First-principles data

When a 6-atom ruthenium cluster supported on β-Si3N4(10-10) bearing 4.5 NH2 and 4.5 NH per square nanometre (lowest-energy structure found, unreacted with the surface) is calculated with rev-vdW-DF2 (remark: the same calculation in r2SCAN+rVV10 missed its lab check; rests on an intact structure that is metastable against reacting with the surface), the energy to split into adsorbed clusters of 4 and 2 atoms is 4.79 eV.